Crystal; Space group; System; Functional; Remark; Result
InH(CH3)2 + BH3 → InH2(CH3) + BH2CH3 (gas-phase ligand exchange); -; -; ωB97X-D3(BJ); -; "interatomic distance R(In-H) of the newly created bond in the first product 1.73 angstrom; Mayer's bond order for the new indium-hydrogen bond in the first-listed product 0.94; Hirshfeld charge of In in the first product 0.50 e; B–C internuclear separation for the new bond in the second-listed product 1.56 angstrom; Mayer bond order of the new B-C bond in the second product 1.16; Hirshfeld (stockholder) charge on the second product's B atom 0.18 e"
Ge(111) surface with each topmost Ge atom bonded to one H atom; -; etch step (*Ge)SiH3 + HF(g) → *GeH + SiH3F(g) (HF breaking the last Si-Ge back bond), cell area 1.25 nm²; transition-state theory on RPBE//r²SCAN+rVV10; r2SCAN+rVV10 missed its lab check on barriers; "log base 10 of the number of barrier crossings per second per open site from the gas at 25 °C and 1 Torr -22.4; log base 10 of the number of barrier crossings per second per open site from the gas at 250 °C and 1 Torr -11.7; log base 10 of the number of barrier crossings per second per open site from the gas at 600 °C and 1 Torr -6.0"
amorphous indium-gallium oxide (1:2 In:Ga); -; O atom (bonded to 3 Ga at 1.86 to 1.94 Å), quenched sample no. 6, free of defects; r²SCAN with semicore states; "such values missed their lab check; a learned potential made the glass"; ¹⁷O NMR quadrupolar coupling parameter C_Q 5.95 MHz
lone Au adatom on 1.5% biaxially compressed Ru(0001); -; -; transition-state theory on RPBE with r²SCAN+rVV10's prefactor; not checked against measurements; jump rate per path along the easiest diffusion direction at 25 °C 3.8e+10 s⁻¹
zincblende Si0.5Ge0.5; -; Ag on the Si site (Ag_Si), an ordered alloy, charge -2, spin 1/2, about C1 symmetry, nucleus: Ge with 3 Si at 2.37 to 2.39 Å and 1 Ag at 2.49 Å, with the most spin; DD-PBE0 on HSE06 geometries; the isotropic part lacks core polarization; "a_iso(⁷³Ge) -72.1 MHz; ⁷³Ge anisotropic hf coupling A_aniso (A∥ = A_iso + 2A_aniso) -11.8 MHz"
aqueous oxidation of the Si-Ge bond of Si(OH)2-Ge on an edge of a ten-atom cage cut from silicon and capped with H, as on a (100) face, with Si elsewhere (a cluster model of SiGe) by HO2⁻; -; 3 additional explicit water molecules, 1 M etchant, stepwise oxidation; r²SCAN-D4/SMD//B3LYP-D4; this method missed its lab check; "reactant-complex free energy at 25 °C, referenced to the free reactants -29.3 kJ mol⁻¹; Gibbs energy of activation Δ‡G for TS1 measured from the isolated reactants (formation of the Si-O bond, 25 °C) 13.2 kJ mol⁻¹; free energy ΔG of the reaction intermediate referenced to infinitely separated reactants (adduct, 25 °C) -22.9 kJ mol⁻¹; ΔG(TS2) vs. separated reactants (Ge–O forming, Si–Ge and O–O breaking, H transfer, 25 °C) -27.8 kJ mol⁻¹; Gibbs energy ΔG of the post-reactive complex relative to the reactants at infinite separation (25 °C) -455.3 kJ mol⁻¹"
the aqueous cleavage of the Si-Ge bond of Si(GeH3)3-GeH3 (a cluster model of SiGe) by NH2O⁻; -; 3 further explicit waters, etchant at 1 mol/L, associative path; PBE0-D3(BJ)/SMD//B3LYP-D4; "this method missed its lab check; the change with temperature is unreliable; ωB97M-V's barriers for Ge and SiGe are far above those from measured etch rates"; base-10 logarithm of the per-bond Eyring rate in s⁻¹ at 80 °C and an etchant concentration of 1 mol L⁻¹ -0.8
zinc-blende GaP; F-43m; P on Ga's site, net spin 0 μB at charge 0 and 1 μB at charge -1; HISS; such values missed their lab check; "vertical photoionisation energy for electron release from charge state -1 0.64 eV; E_em for hole capture at q = -1 (vertical, if radiative) 1.91 eV"
amorphous gallium-zinc oxide (1:2 Ga:Zn); -; O atom (bonded to 2 Ga and 1 Zn at 1.85 to 2.04 Å), quenched sample no. 4, free of defects; LAK on r²SCAN geometries; "such values missed their lab check; a learned potential made the glass"; ¹⁷O NMR quadrupolar coupling parameter C_Q 4.64 MHz
adsorbate-free wurtzite-structure ZnO(10-10); -; ordered monolayer of the thiol C2H6S (R-SH → RS* + H*, R = ethyl, H* on a surface anion), 4.47 molecules/nm², 3 per cell; r²SCAN+rVV10 on rev-vdW-DF2 geometries; not checked against measurements; monolayer formation energy per molecule from the uncoated substrate and the vapor (negative values favorable) -2.06 eV
bare AlN(10-10); -; ordered monolayer of the thiol C6H5F9S (R-SH → RS* + H*, R = 1H,1H,2H,2H-perfluorohexyl, H* on a surface anion), 3.24 molecules per nm², 1 per cell; rev-vdW-DF2; -; "number of gauche torsions along the tails, N_g 0 per cell; mean molecule–substrate bond count 2 per molecule; mean S_ads–Al_surf bond length 2.46 angstrom"
bare NiAl(110); -; ordered monolayer of the carboxylic acid C7H5F9O2 (R-COOH → RCOO* + ½ H2, R = 1H,1H,2H,2H-perfluorohexyl), 3.46 molecules per nm², 2 per cell; rev-vdW-DF2; not checked against measurements; "monolayer formation energy per molecule from the uncoated substrate and the vapor (negative values favorable) -1.81 eV; ΔE_rxn per unit area (vs uncoated surface + gas, negative if exothermic) -6.3 eV/nm²; work function of the surface without the monolayer 4.91 eV"
aqueous oxidation of the Si-Si bond of SiF3-SiH2CH3 (a cluster model of carbon-doped silicon) by HO2⁻; -; 3 additional explicit water molecules, 1 M etchant, stepwise oxidation, alternative to the lowest pathway found; LC-ωPBE-D3(BJ)/SMD//B3LYP-D4; "this method missed its lab check; rough, as a constrained structure stands in for a saddle"; Gibbs free energy of activation ΔG‡ at 25 °C for the greatest climb from the reactants or any previously reached minimum 71.8 kJ mol⁻¹
reactant complex of the gas-phase abstraction Ir(MeCp)(chd) + O → Ir(cyclo[CH2CHCHCHCHCH])(MeCp) + OH; -; "triplet; chd: 1,3-cyclohexadiene"; PBE0-D3(BJ)//ωB97X-D3(BJ); not checked against measurements; enthalpy relative to the separated reactants at 298 K -180.2 kJ mol⁻¹
otherwise clean GaN(11-20); -; reaction Cl* + H* → HCl(g) (recombinative desorption) at two bonded surface atoms (Ga-Cl and N-H), 1.14 nm² cell; r²SCAN+rVV10; "other bonds change too; the saddle covers only part of the step"; zero-point energy correction to the activation energy -0.12 eV
cubic Al3Lu; No. 221; N at an interstitial site neighboring a missing Al atom (N_i–v_Al); PBEsol + defect scattering theory; not checked against measurements; residual resistivity per atomic percent in the dilute limit 18.8 μΩ cm per at.%
the gas-phase protolysis RuCl4 + HCOOH → Ru(HCOO)Cl3 + HCl; -; -; ωB97X-D3(BJ); a ground state's spin is unsure; "entropy change from separated reactants to the triplet-path TS at 298 K and 1 bar -159.3 J/(mol K); zero-point component of ΔH‡ for the S = 1 pathway vs. separated reactants -6.1 kJ mol⁻¹"
monoclinic HfO2; P21/c; Ti on Hf's site next to a vacancy of O, in its lowest form at each charge; HSE; not checked against measurements; "defect relaxation volume in charge state +1 at E_F = E_VBM -3.2 Å3; defect relaxation volume in charge state +1 at E_F = E_CBM -3.1 Å3"
trigonal LN; -; vanadium on the Nb site; r²SCAN; -; "number of unpaired electrons in the +4 charge state 0.0; number of unpaired electrons in the +3 charge state 1; number of unpaired electrons in the +2 charge state 0.0; number of unpaired electrons in the 0 charge state 0.0; number of unpaired electrons in the -1 charge state 1; number of unpaired electrons in the -2 charge state 2"
HfZrO4; Pc; Y on Zr's site next to a vacancy of O, polar orthorhombic phase, Hf and Zr in alternate (001) planes, charge 0, spin 1/2, on the O site with 1 Hf and 2 Zr at a mean 2.11 Å, about C1 symmetry, nucleus: Hf with 6 O at 2.03 to 2.20 Å, with the most spin; DD-PBE0 on HSE06 geometries; -; atomic spin population (Voronoi partitioning) 0.232 electrons
[Cu(H2O)6]²⁺(aq) + C7H6N2(aq) ⇌ [Cu(C7H6N2)(H2O)5]²⁺(aq) + H2O; -; ligand, in any protonation state: benzimidazole; ωB97M-V/SMD//B3LYP-D4 with 12 explicit outer waters; "this method missed its lab check; the method's mean absolute error on like measurements is 2.5 log units"; "log10 of the stability constant at 25 °C 6.0; ΔG° of reaction at 25 °C -34.1 kJ mol⁻¹"
β-Si3N4(0001) with 6.0 OH and 6.0 NH per nm²; -; band of the N-H stretch of hydrogen-bonded NH bonded to two Si (one mode per cell) at the reacting site before the step O-H* + Hf(NMe2)4 → O-Hf(NMe2)3* + HNMe2, 1.5 nm² cell; GGA-PBEsol; such values missed their lab check in r2SCAN+rVV10; band position (harmonic approximation) 3221 cm^-1
MgO (magnesia); -; As at an interstitial site (As_i), q = -1, defect density 1×10²⁰ cm⁻³, without phonon-carrier scattering; HSE06 (partly with r²SCAN force constants) + T-matrix and Boltzmann transport; "the same calculation in r2SCAN missed its lab check on dopants that give free carriers; the defect's scattering is probably a little low"; "300 K lattice thermal conductivity with phonon MFPs boundary-limited to 20 nm 13.0 W/(m·K); 300 K lattice thermal conductivity with phonon MFPs boundary-limited to 100 nm 17.9 W/(m·K); 300 K lattice thermal conductivity with phonon MFPs boundary-limited to 1000 nm 22.4 W/(m·K)"
β-gallia; -; S on the O site neighboring H at an interstitial site (S_O–H_i), O site with Ga coordination number 3 and average bond distance 1.91 Å, supercell moment 1 μB for charge +2, 0 μB for charge +1; HISS; "one charge is never the lowest (negative U); the pair isn't bound at some charges; such values missed their lab check"; "relaxation energy in charge state +2, from the equilibrium geometry of charge state +1 1.08 eV; Huang–Rhys factor S for relaxation in charge state +2 from the geometry of charge state +1 32; effective mode energy in charge state +2, one-dimensional +2/+1 configuration coordinate 27 meV; relaxation energy in charge state +1, from the equilibrium geometry of charge state +2 1.17 eV; Huang–Rhys factor S for relaxation in charge state +1 from the geometry of charge state +2 34; effective mode energy in charge state +1, one-dimensional +2/+1 configuration coordinate 29 meV"
an extra Rh atom in organosilicate glass (SiCOH) with one methyl group to three Si; -; mean over cells' lowest sites; DD-PBE0 on r²SCAN geometries; "not checked against measurements; the glass is a bond-switching model"; "(2+/+) double donor level above the valence band 2.58 eV; (+/0) donor level above the valence band 5.78 eV; (0/-) acceptor level above the valence band 7.66 eV"
CCHCHCC* fragmentation step giving CHCC* + CHC* on an Cu(111) slab; -; -; optB88-vdW//rev-vdW-DF2; the same calculation in rev-vdW-DF2 missed its lab check; energy barrier for the surface reaction from the adsorbed initial state 2.05 eV
shorted parallel-plate capacitor made of (0001)-oriented WZ Al0.86B0.14N and (111)-oriented, nitrogen-terminated TaN electrodes; -; 8-cation-layer film, minority cations ordered in zigzag chains, rocksalt TaN electrodes strained to the film lattice, monodomain; PBEsol on r²SCAN+rVV10 geometries; "the same calculation in HSE06 missed its lab check; an electrode reconstructed; an interface reacted"; "electron barrier height for polarization directed away from the interface 2.84 eV; electron barrier height for polarization directed toward the interface 3.44 eV; hole SBH at the interface on the tail side of the polarization vector 1.65 eV; E_F − E_V at the interface that the polarisation points towards 1.05 eV"
clean (111) surface of Cu2O; -; "surface Cu atom (bonded to 2 O, and to C and Mo of the adsorbate; 0.8 Å below the adsorbate-free surface's top heavy atom) beside intact adsorbed Mo(CO)6, surface concentration Γ = 0.81 nm⁻²"; PBEsol ΔSCF on r²SCAN+rVV10 geometries; "its lab check passed, but had no case like this; another termination may be more stable; the surface is metastable, as it has a lower form; partly dissociated, with a bond stretched by over 18%; includes a rearrangement of the slab; its calibration, in a metal, may not carry over; a bond of the surface opens; less sure for a transition metal in a compound"; Cu 2p3/2 core ionization energy (relative to the vacuum level of the surface with no adsorbate, calibrated using one experimental peak) 937.53 eV
hydroxylated hexagonal La2O3(0001) at a coverage of 10.0 OH per nm²; -; band of the O-H stretch of OH bonded to three La (7 modes per cell), 1.2 nm² surface cell; r²SCAN+rVV10; "not checked against measurements; one of several forms of this termination"; IR band intensity per simulation cell (electric field along the surface normal) 42 km/mol
amorphous gallium-zinc oxide (5:1 Ga:Zn); -; "O atom (bonded to 3 Ga; 2.80 Å from the defect) at an O vacancy holding two H (charge 0; as two H on metals; the missing O was bonded to 3 Ga; nearest metals Ga at 1.8 Å, Ga at 2.1 Å, Ga at 2.2 Å, Ga at 3.1 Å and Zn at 3.4 Å)"; LAK on r²SCAN geometries; "such values missed their lab check; a learned potential made the glass"; ¹⁷O NMR quadrupolar coupling parameter C_Q 4.30 MHz
3C-SiC; F-43m; vanadium (V, which isn't a vacancy) on Si's site, 3C polytype, charge 0, spin 1/2, about D2d symmetry, nucleus: V with 4 C at 1.96 Å, part of the defect and with the most spin; DD-PBE0 on HSE06 geometries; "transition-metal guests' couplings missed their lab check; the orbital term is left out, and may be large"; "A_iso(⁵¹V) -60.0 MHz; b(⁵¹V) (A_∥ = a + 2b) -91.4 MHz"
first-order saddle point on the gas-phase ligand-exchange pathway from Ir(CH3)F5 + Al(CH3)3 to Ir(CH3)2F4 + Al(CH3)2F; -; quartet path, step 2 of 2; ωB97X-D3(BJ); -; "magnitude of the imaginary vibrational frequency 97 cm^-1; r(F–Al) for the extra bond linking the two reactants 1.90 angstrom; F–Al Mayer BO (additional inter-reactant bond) 0.45; net charge of the first reactant fragment from Hirshfeld population analysis -0.12 e; net spin population on the first reactant fragment 2.14"